DFT results

TiNbMoAl2 [P-1] (-1% uniaxial strain along [001]) was studied in r²SCAN, where its longest Al–neighbour distance in the first coordination sphere equals 3.121 Å and its average strain perpendicular to the loading direction equals 0.354 %.

Ti2Co3NiAl10 intermetallic [Amm2, orthorhombic] (+0.8% uniaxial strain along [010]) was studied in r²SCAN, where its longest Al–neighbour distance in the first coordination sphere equals 2.984 Å and its average strain perpendicular to the loading direction equals -0.166 %.

Within r²SCAN, GaAl4AsSb4 [Imm2, orthorhombic] is found to have a longest Al–neighbour distance in the first coordination sphere of 2.681 Å.

Within r²SCAN, indium aluminum phosphide (In3Al2P5) [C2/m, monoclinic] (-2.4% biaxial strain in the (001) plane) is found to have a longest Al–neighbour distance in the first coordination sphere of 2.641 Å and an ε_zz (z normal to the (001) plane) of 1.941 %.

YAP (YAlO3) (+1% biaxial strain in the (001) plane) was studied in HSE06, where its longest Al–neighbour distance in the first coordination sphere equals 1.934 Å and its ε_zz (z normal to the (001) plane) equals -0.694 %.

Al2SSe2 [Cc, monoclinic] (-1% uniaxial strain along [001]) was studied in HSE06, where its longest Al–neighbour distance in the first coordination sphere equals 2.435 Å and its average strain perpendicular to the loading direction equals 0.236 %.

Mo2Co3Al [Cmmm] (at 2 GPa) was studied in r²SCAN, where its longest Al–neighbour distance in the first coordination sphere equals 2.694 Å and its dilatation ΔV/V equals -0.796 %.

NdNiAl2 [Cmcm] (+2% uniaxial strain along [001]) was studied in PBEsol, where its longest Al–neighbour distance in the first coordination sphere equals 2.764 Å.

Within PBEsol, Mn2Co3Al intermetallic [Cmmm, orthorhombic] (+0.5% uniaxial strain along [001]) is found to have a longest Al–neighbour distance in the first coordination sphere of 2.856 Å and an average strain perpendicular to the loading direction of -0.179 %.

Within r²SCAN, Co5Al6 intermetallic [Immm, orthorhombic] (-0.8% uniaxial strain along [100]) is found to have a longest Al–neighbour distance in the first coordination sphere of 2.946 Å and an average strain perpendicular to the loading direction of 0.161 %.

Within r²SCAN, Ga2Al4P3As3 [Pm, monoclinic] (-0.5% biaxial strain in the (001) plane) is found to have a longest Al–neighbour distance in the first coordination sphere of 2.454 Å and an ε_zz (z normal to the (001) plane) of 0.229 %.

Ca2Pt2Al intermetallic [Immm, orthorhombic] was studied in r²SCAN, where its longest Al–neighbour distance in the first coordination sphere equals 2.517 Å.